K2MgZn3F12 [R-3m] was studied in r²SCAN, where its Zn 3d partial density of states at the Fermi level per eV per Zn atom equals 0.48 and its F 2p partial density of states at the Fermi level per eV per F atom equals 0.27. Nb2V3Ni [R-3m] was studied in r²SCAN, where its Nb 4d partial density of states at the Fermi level per eV per Nb atom equals 1.02, its V 3d partial density of states at the Fermi level per eV per V atom equals 1.05 and its Ni 3d partial density of states at the Fermi level per eV per Ni atom equals 0.89. MoRh3Zn2 [P4/mmm] was studied in r²SCAN, where its Mo 4d partial density of states at the Fermi level per eV per Mo atom equals 0.95, its Rh 4d partial density of states at the Fermi level per eV per Rh atom equals 0.64 and its Zn 3d partial density of states at the Fermi level per eV per Zn atom equals 0.021. Mn3Ni7Ge2 [I4/mmm] was studied in r²SCAN, where its Mn 3d partial density of states at the Fermi level per eV per Mn atom equals 0.14, its Ni 3d partial density of states at the Fermi level per eV per Ni atom equals 0.48, its Ge 4s partial density of states at the Fermi level per eV per Ge atom equals 0.054 and its Ge 4p partial density of states at the Fermi level per eV per Ge atom equals 0.23.